Calculated properties

Crystal; Symmetry; Theory; Result
MnPd₅Au₂; P4/mmm; r²SCAN; "largest atomic moment 4.19 μB; magnetisation 0.00 T; size of the spin polarisation at Fermi level 0.0 %; lead of parallel spins over the best other order -28 meV per magnetic atom"
Rb2ZnPdF6; Fm-3m; r²SCAN; "largest atomic moment 1.40 μB; magnetisation 0.00 T; lead of parallel spins over the best other order -23 meV per magnetic atom"